Simulation summary

DFT-r2SCAN predicts that magnesium substituted for silicon at the (114)[1-10] symmetrical tilt grain boundary in C11b-structured WSi2 (one solute atom per 0.82 nm²) (remark: not checked against measurements) has a solute binding energy at the most stable site relative to a substitutional site in bulk WSi2, negative if bound of -0.31 eV.